Calculated properties

AgTlSn2P4 [C2] by PBEsol → average volume per atom 24.9 A^3/atom
Cd₃MgZn₂O₆ [P31m, No. 157], (101̄0) face, 5.1 Å thin film by r2SCAN → ionization potential (IP) 6.00 eV
zinc-blende CdSe [F-43m], neutral Se vacancy, 32-atom cell, Se-rich by PBE → formation energy 2.94 eV
AlBN2 [Cm], (010) surface, 4.1 Å film by LDA → ionization potential (IP) 5.12 eV
MgInAlO₄ [R3m, No. 160], Ti substitutional on Al (Ti(Al)), 1 out of 4 by PBEsol → a-axis length 3.311 angstrom, c 25.42 angstrom, average distance from the dopant site to its 5 nearest neighbors 1.942 angstrom, change in average atomic volume 2.624 %
Sr2CaMgF8 [I4/mmm] by PBEsol → static relative permittivity 13.1
Ag₂CuAl₃ [P3m1, No. 156], neutral H interstitial (Hᵢ), cell size N_atoms = 24 by LDA → density of states N(E) averaged over approximately EF ± 0.4 eV 0.294 states/eV per atom
PbTiBr₆ [R3, No. 146], ultrathin sheet, 1 layer thick by PBE+D3(BJ) → average nearest-neighbor distance ⟨dNN⟩ 2.590 angstrom, vertical distance between the top and bottom atoms 2.999 angstrom, a-axis length 7.047 angstrom